{"compound": "InGaZnO₄ (amorphous, low density, 5.24 g/cm³)", "system": "O atom (bonded to 1 In and 2 Ga; 3.16 Å from the defect) at an O vacancy (charge +2; the missing O was bonded to 2 Ga and 1 Zn; nearest metals Ga at 2.2 Å, Zn at 2.3 Å, Ga at 2.6 Å, Zn at 3.0 Å and Ga at 3.3 Å)", "method": "HSE06 on r2SCAN geometries", "remark": "such values missed their lab check; a learned potential made the glass; the structure isn't a minimum in HSE06; includes a lasting rearrangement of the glass", "¹⁷O NMR quadrupolar coupling parameter C_Q [MHz]": 6.64}